Computed values

crystal & symmetry & case & theory & remark & result \\
\hline
MgCdZnO3 & P3m1 & - & HSE06 & - & calculated band gap 2.0 eV \\
Mn$_2$FeOsSi$_8$ & #139 & - & TM & doubtful: the cell and its end members may not have kept one structure & mixing enthalpy with respect to P4/mmm MnFeSi$_4$ and P4/mmm MnOsSi$_4$ 9.556 meV atom⁻¹ \\
ordered Al$_{0.75}$Ga$_{0.25}$P$_{0.25}$As$_{0.75}$ & #160 & - & PET-OMAD-S (machine-learned potential) & without LO-TO splitting & highest phonon wavenumber at q = 0 (without LO–TO splitting) 428 cm⁻¹ \\
AlB$_4$N$_5$ & #119 & -0.75% (001) biaxial strain & GFN1-xTB (tight binding) & - & elastic strain energy 1.569 meV atom⁻¹; direction-averaged in-plane stress σ$_{ip}$ (positive for tension) -4.910 GPa \\
TiNbNi & #69 & - & HSE06 & - & calculated band gap 0.0 eV \\
ordered PbGeS$_{0.5}$Te$_{1.5}$ & #160 & +2.4% (0001) biaxial strain & HSE06 & - & calculated band gap 1.2 eV \\
CrMo & #227 & constrained to the VMo lattice & OFR2 & - & largest single-site spin moment (m$_{max}$) 0.002 μB \\
Ba2VO4 & I4/mmm & +1% biaxial strain in the (100) plane & r2SCAN & - & largest single-site spin moment (m$_{max}$) 0.850 μB; elastic strain energy 1.783 meV atom⁻¹; direction-averaged in-plane stress σ$_{ip}$ (positive for tension) 1.871 GPa \\
Zr$_2$GaC & #166 & - & LDA & - & volume 16 A^3/atom \\
Cu$_2$ZnSiS$_2$Te$_2$ & #5 & -1.5% (001) biaxial strain & HSE06 & - & calculated minimum direct band gap 1.792 eV; elastic strain energy 3.190 meV atom⁻¹; direction-averaged in-plane stress σ$_{ip}$ (positive for tension) -1.551 GPa \\
Fe$_6$Co$_2$NiPd$_3$ & #12 & - & PBEsol & - & volume 12 A^3/atom \\
BaMg$_2$S$_3$ & #71 & - & DD-RSH-CAM & - & calculated minimum direct band gap 3.887 eV \\
ordered Cd$_{0.25}$Hg$_{0.5}$Zn$_{0.25}$S & #8 & - & MACE-MPA-0 (machine-learned potential) & - & compression modulus 52 GPa \\
SbSe$_2$S$_3$F & #1 & - & HSE06+D3(BJ) & - & calculated band gap 1.1 eV \\
ZrSiC$_2$ & #156 & +1.2% (0001) biaxial strain & TASK & - & calculated minimum direct band gap 1.414 eV \\
Pd$_4$Au & #71 & +1.5% (010) biaxial strain & HSEsol & - & volume 15 A^3/atom \\